Calculated properties

When CuPt3 [I4/mmm, no. 139] is calculated with DFT-PBEsol, the lowest zone-center optical phonon frequency (negative if imaginary) is 87.13 cm⁻¹.
We ran DFT-PBEsol on NaCsSeF6 [P312, no. 149] (+2% biaxial strain in the (0001) plane) and found that its strain energy is 1.828 meV atom⁻¹ and its mean in-plane stress σ∥ (positive = tensile) is 0.712 GPa.